Calculated properties

Formula & Space group & Method & Perceptual lightness L* & a* coordinate in CIELAB color space & CIELAB b* & Metric chroma C*_ab \\
\hline
Ni2ZrSc2 & P4/mbm & DFT (r2SCAN) & 77 & 3 & 1 & 3 \\
SrAu3Ge2 & C2/m & DFT (r2SCAN) & 79 & 0.00 & 7 & 7 \\
Pt3IrSc4 & Pmmm & DFT (r2SCAN) & 78 & -1 & 37 & 37 \\
Pd8YSr3 & R3m & DFT (r2SCAN) & 79 & 2 & 7 & 7 \\